First-principles data

Q: What does r2SCAN+rVV10 give for LaAsS (Pnma)?
A: The density is 5.68 g/cm³, the energy above competing phases is -103 meV/atom and the cohesive energy is 5.39 eV/atom.

Q: What does r2SCAN give for Ti₅GeN₄ (P6₃/mmc)?
A: The net moment is 0.00 μB per atom.

Task: estimate the PBEsol result for α-PbO2-type GeO₂(1 1 0) surface (Pbcn).
Answer: surface energy 1.28 J/m²

Task: estimate the the study of adsorption in HSE06+D4 (starting from r2SCAN's structures) result for BaYCuTe₃(0 1 0) surface (Cmcm) (slab: large) (remark: at this coverage).
Answer: adsorption energy of H by HSE06+D4 0.95 eV

Q: What does r2SCAN give for Ti₄Ta₂C₅(1 3 1) surface (C2/m)?
A: The surface energy is 2.12 J/m².

Task: estimate the HSE06, as a correction to r2SCAN+rVV10 result for CdAl₄As₄Se(112̄0) surface (R3m).
Answer: ionisation energy by HSE06 5.78 eV and electron affinity by HSE06 at the most stable face 3.60 eV

Task: estimate the the study of adsorption in the RPA (on RPBE's orbitals and structures) result for the (111) surface of L12 TiPt3 (Pm-3m).
Answer: energy of CO on one atom less that at its best other site, in the RPA -0.03 eV and energy of H on one atom less that at its best other site, in the RPA 0.17 eV

Q: What does HSE06 give for MgGa(HAsO₄)(AsO₄)·2H₂O (P2₁)?
A: The computed band gap is 5.22 eV.

Q: What does r2SCAN, against HSE06's band edges give for Oᵢ in o-Zr₃N₄?
A: The defect's acceptor level, above the valence-band top is 0.98 eV and the defect's deepest level, from the nearer band edge is 0.98 eV.

Q: What does r2SCAN give for Pd₂Ge (I4/mmm)?
A: The density is 9.61 g/cm³, the energy above competing phases is 79 meV/atom, the cohesive energy is 4.47 eV/atom and the states at Fermi level is 0.29 per eV per atom.
Measurements on Pd2Ge (Fe2P type, P-62m) find a density of 10.69 g/cm³ (X-ray density).

Task: estimate the r2SCAN result for ErPd3Zn2 (P-3m1).
Answer: shear modulus 29 GPa and Young's modulus 80 GPa

Q: What does r2SCAN give for MgIr₃ (Imm2)?
A: The shear modulus is 137 GPa and the Young's modulus is 351 GPa.

Q: What does r2SCAN give for Mg₅In(0001) surface (R32) (remark: on the Mg side of (0001), next to Mg)?
A: The barrier to splitting gaseous H2 in r2SCAN is 1.019 eV, the energy of H2's fragments side by side in r2SCAN is -0.21 eV and the transition-state energy for splitting H2 in r2SCAN is 1.02 eV.

Q: What does r2SCAN+D4 give for PrIrCl (R3̄m)?
A: The energy of formation is -1.59 eV per atom.

Q: What does r2SCAN give for Pa₃Ni₄Si₄ (Immm)?
A: The mean energy of a set of vacancies is 2.37 eV.

Q: What does r2SCAN give for KDy₃S₄ (P6₃/mmc)?
A: The bulk modulus is 67 GPa.